Calculated properties

DFT-PBEsol run on PdB2O4 [C2/c, No. 15], with the lattice vectors of ZnB2O4 finished: DOS within ~0.4 eV of EF = 0.354 states/eV per atom
TM run on TaO [Fm-3m, No. 225] finished: DOS within ~0.4 eV of EF = 0.653 states/eV per atom
OFR2 run on Y6Ge3Se2S [C2/m], +1.5% biaxial strain in the (001) plane finished: DOS within ~0.4 eV of EF = 0.238 states/eV per atom, energy difference ΔE with respect to the unstrained lattice = 4.065 meV atom⁻¹, average in-plane stress (tensile positive) = 1.942 GPa
OFR2 run on Ba2PtI [P21/m, No. 11] finished: DOS within ~0.4 eV of EF = 0.512 states/eV per atom
SOGGA run on InNiBi [F-43m] finished: DOS within ~0.4 eV of EF = 0.461 states/eV per atom
revTPSS run on MnCo3Al2 [P4/mmm, No. 123] finished: DOS within ~0.4 eV of EF = 0.613 states/eV per atom, spin polarization near the Fermi level = 49.37 %, maximum atom-resolved spin moment = 2.860 μB
DFT-r2SCAN run on rock-salt NbC finished: DOS within ~0.4 eV of EF = 0.352 states/eV per atom
DFT-HSE06 run on SnZr3STe7 [P3m1, No. 156], (0001) in-plane biaxial strain of -3.6%, no out-of-plane cell relaxation finished: DOS within ~0.4 eV of EF = 0.240 states/eV per atom